| formula | system | theory | remark | result |
|---|---|---|---|---|
| bare RuAl(110) | O atom (in Cl2MoO2; bonded to Mo, and to Al and 2 Ru of the surface) of reacted MoO2Cl2 (split into Cl2MoO (on Al and Ru) and O (on Al and Ru)), coverage 1.00 per nm² | r2SCAN ΔSCF on r2SCAN+rVV10 geometries | its lab check passed, but had no case like this; other products may be lower | core-level O 1s binding energy (from the Fermi level, calibrated to one measured line) 530.07 eV |
| hydroxylated monoclinic HfO$_{2}$(-111) surface (2.3 terminal OH/nm², 2.3 bridging OH/nm²) | surface O atom (bonded to 3 Hf, and to Zr of the adsorbate; 1.1 Å below the adsorbate-free surface's top heavy atom) beside intact adsorbed Zr(NMe2)4, areal coverage of 0.76 per square nanometer | r2SCAN ΔSCF on r2SCAN+rVV10 geometries | its lab check passed, but had no case like this; at best metastable, as a reacted form is lower | core-level O 1s binding energy (from the vacuum level of the adsorbate-free surface, calibrated to one measured line) 535.14 eV; core-level O 1s binding-energy shift (relative to the substrate's own line) -0.07 eV; initial-state part of the O 1s shift (relative to the substrate's own line) 0.01 eV; final-state (screening) part of the O 1s shift (relative to the substrate's own line) -0.08 eV |
| α-cristobalite SiO$_{2}$(101) slab terminated by 2.4 Me3SiO and 2.4 OH groups per nm² of surface | surface O atom (bonded to Si, and to O of the adsorbate; 5.5 Å below the adsorbate-free surface's top heavy atom) beside adsorbed atomic O, areal coverage of 0.61 per square nanometer | r2SCAN ΔSCF on r2SCAN+rVV10 geometries | its lab check passed, but had no case like this; one of several forms of this termination; at best metastable, as a reacted form is lower; a bond of the surface opens; less sure, as electrons probably drifted into a level that the hole pulls down | core-level O 1s binding energy (from the vacuum level of the adsorbate-free surface, calibrated to one measured line) 538.18 eV; core-level O 1s binding-energy shift (relative to the substrate's own line) 0.92 eV; final-state (screening) part of the O 1s shift (relative to the substrate's own line) -0.68 eV |
| hydroxyl-covered α-Al$_{2}$O$_{3}$(1-102) bearing 4.1 bridging and 4.1 terminal OH per nm² | surface O atom (bonded to H and 3 Al; donating an H bond to O; 1.3 Å below the surface's top heavy atom; one of 5 alike) | PBEsol ΔSCF on r2SCAN+rVV10 geometries | - | core-level O 1s binding energy (from the vacuum level, calibrated to one measured line) 537.20 eV; core-level O 1s binding-energy shift (relative to the substrate's own line) 1.33 eV |
| hydroxylated m-ZrO$_{2}$(-111) at a bridging OH coverage of 4.5 nm⁻² | surface O atom (bonded to 2 H and Zr; accepting an H bond from O, donating an H bond to O; 0.6 Å above the adsorbate-free surface's top heavy atom) beside reacted acetylacetone (enol) (split into C5H7O2 (on Zr) and H (on O)), areal coverage of 0.75 per square nanometer | PBEsol ΔSCF on r2SCAN+rVV10 geometries | its lab check passed, but had no case like this; other products may be lower | core-level O 1s binding energy (from the vacuum level of the adsorbate-free surface, calibrated to one measured line) 538.06 eV; core-level O 1s binding-energy shift (relative to the substrate's own line) 3.23 eV |
| amorphous Ta2O5 between TiN(001) electrodes | O atom (bonded to 3 Ta at 1.97 to 2.75 Å and 1 Ti at 2.07 Å; 2.1 Å into the amorphous Ta2O5 from the electrode's outer plane) in a stack | r2SCAN ΔSCF | atoms' shifts narrowly missed their lab check; one small model of the interface; the oxide's binding energies are probably too high | core-level O 1s binding energy (from the Fermi level, calibrated to one measured line) 530.71 eV |
| clean MgO(100) | surface O atom (bonded to C of the adsorbate; 3.5 Å above the adsorbate-free surface's top heavy atom) beside reacted CF2 (split into CO (with O from the slab, on Mg) and 2 × F (on Mg)), areal coverage of 0.71 per square nanometer | HSE06 ΔSCF on r2SCAN+rVV10 geometries | its lab check passed, but had no case like this; other products may be lower; less sure, as electrons probably drifted into a level that the hole pulls down | core-level O 1s binding energy (from the vacuum level of the adsorbate-free surface, calibrated to one measured line) 539.24 eV; core-level O 1s binding-energy shift (relative to the substrate's own line) 5.54 eV |
| O-precovered Ru(0001) (0.25 ML, hcp sites, 2×2) | O atom (bonded to 3 Ru of the surface; one of 2 alike) of reacted O2 (split into 2 × O (on Ru)), areal coverage of 0.99 per square nanometer | PBEsol ΔSCF on r2SCAN+rVV10 geometries | other products may be lower | core-level O 1s binding energy (from the Fermi level, calibrated to one measured line) 530.25 eV |